DFT results

When AsTe2Y3 (P-3m1) (+0.75% biaxial strain parallel to (0001)) is calculated with r2SCAN, the atomic volume is 27.9 Å^3/atom.
We ran MACE-MPA-0 (machine-learned potential) on HOSeY (P21/m) and found that its atomic volume is 17.2 Å^3/atom.
When LiRhSSe (R3m) is calculated with r2SCAN, the atomic volume is 17.9 Å^3/atom.
We ran PBEsol on EuMn2P2 (P-3m1) and found that its atomic volume is 16.3 Å^3/atom.